First-principles data

[PBEsol] Zn substituting for Al at the Σ3 (112)[1-10] symmetric tilt grain boundary in CsCl-type RuAl, 1.15 solute atoms per nm² (remark: not checked against measurements): segregation energy from the same sort of site in bulk RuAl (negative if bound) (most stable site) = -0.28 eV